{"compound": "Cl at the Σ11 (332)[1-10] STGB in fcc Cu", "system": "0.83 solute atoms per nm²", "method": "RPBE", "remark": "the same calculation in r2SCAN missed its lab check", "solute segregation energy from its most stable site in bulk Cu to the most favourable segregation site (negative for exothermic segregation) [eV]": -0.82}